We ran B3PW91 on monoclinic Cd4SSeTe2 in No. 6 ((001)-plane biaxial strain: -1.5%) and found that its calculated electronic band gap is 1.2 eV.